First-principles data

Mo3Ge2Si4 in No. 139, bismuth substituting for germanium, Bi doping level: 25% / GGA-PBEsol / DOS near E_F (about ±0.4 eV) 0.225 states/eV per atom
Sc4Pd2AgIn in No. 166, neutral vacant scandium site (8-fold site), pure-element reservoirs, 32-atom supercell / r2SCAN+SOC (remark: doubtful: it includes the strain energy of another functional's geometry) / E_f 1.9 eV